First-principles data

D022 titanium trialuminide, interstitial palladium (Pd_i); DFT-r2SCAN; effective volume of one added palladium atom: 23.2 Å3; net cell magnetic moment change ΔM for one added Pd atom: 0.00 μ_B